## SrCaYAgHg2O6 (P21/m)
r2SCAN+rVV10 results
E_compound − E_competing phases: 35 meV/atom

## ZnGeO3 (C2/c)
r2SCAN meta-GGA results
E_compound − E_competing phases: 22 meV/atom

## LaMgSiO4F (C2/c)
r2SCAN+rVV10 results
E_compound − E_competing phases: -12 meV/atom

## AgCuMgSiTe4 (Pc)
r2SCAN+rVV10 results
E_compound − E_competing phases: 21 meV/atom
energy of cohesion: 3.31 eV/atom

## Ru7IrB16 (Pmm2)
r2SCAN meta-GGA results
E_compound − E_competing phases: 9 meV/atom
energy of cohesion: 6.55 eV/atom

## NaHgZn2InTe5 (P212121)
r2SCAN+rVV10 results
E_compound − E_competing phases: 31 meV/atom

## V4TcRu (Cmmm)
r2SCAN meta-GGA results
E_compound − E_competing phases: -10 meV/atom
density of states at the Fermi level: 0.59 per eV per atom

## HfZr3Si5Se (Cmcm)
r2SCAN meta-GGA results
E_compound − E_competing phases: 11 meV/atom
density of states at the Fermi level: 0.28 per eV per atom